Calculated properties

PET-OMAD-S (machine-learned potential) predicts that a (11-20)-oriented surface of R8 germanium (R-3) (H-terminated 17.5 Å slab) has a surface energy referenced to the bulk and molecular H2 of 0.445 J m-2.
r²SCAN predicts that the (100) surface of SiGe (Iba2) (13.5 Å film, hydrogen-capped) (remark: doubtful: it includes the strain energy of another functional's geometry) has a surface energy referenced to the bulk and molecular H2 of 0.146 J m-2.
PET-OMat-S+D3(BJ) (machine-learned potential) predicts that a (10-10)-oriented surface of 4H-carborundum (H-terminated 5.4 Å slab) has a surface energy referenced to the bulk and molecular H2 of 0.144 J m-2.
SevenNet-0 (machine-learned potential) gives the (010) surface of SnSi2Ge3 (Imm2) (6.0 Å film, hydrogen-capped) a surface energy referenced to the bulk and molecular H2 of 0.062 J m-2.
GGA-PBE gives a (010)-oriented surface of SnSi3 (tin silicide) (Fmm2) (H-terminated 9.7 Å slab) a surface energy referenced to the bulk and molecular H2 of 0.278 J m-2.
GGA-PBE predicts that a (11-20)-oriented surface of SnSi2 (tin silicide) (P3m1) (H-terminated 4.1 Å slab) (remark: doubtful: it includes the strain energy of another functional's geometry) has a surface energy referenced to the bulk and molecular H2 of 0.079 J m-2.
GGA-PBE gives a (0001)-oriented surface of hexagonal diamond elemental tin (P6_3/mmc) (H-terminated 15.1 Å slab) (remark: doubtful: it includes the strain energy of another functional's geometry) a surface energy referenced to the bulk and molecular H2 of 0.383 J m-2.
GGA-PBEsol predicts that a (10-10)-oriented surface of lonsdaleite (carbon) (P6_3/mmc) (H-terminated 6.5 Å slab) has a surface energy referenced to the bulk and molecular H2 of -0.645 J m-2.
PBE+D3(BJ) predicts that a (11-20)-oriented surface of Sn2GeSi (R3m) (H-terminated 8.4 Å slab) (remark: doubtful: it includes the strain energy of another functional's geometry) has a surface energy referenced to the bulk and molecular H2 of 0.277 J m-2.
PET-OMat-S (machine-learned potential) predicts that the (100) surface of Ge3Si (P-4m2) (9.9 Å film, hydrogen-capped) has a surface energy referenced to the bulk and molecular H2 of 0.207 J m-2.
rSCAN predicts that a (110)-oriented surface of elemental silicon (Si) (Ia-3) (H-terminated 9.3 Å slab) (remark: doubtful: it includes the strain energy of another functional's geometry) has a surface energy referenced to the bulk and molecular H2 of 0.000 J m-2.
r²SCAN predicts that the (010) surface of SnSi5 (Imm2) (5.9 Å film, hydrogen-capped) has a surface energy referenced to the bulk and molecular H2 of 0.143 J m-2.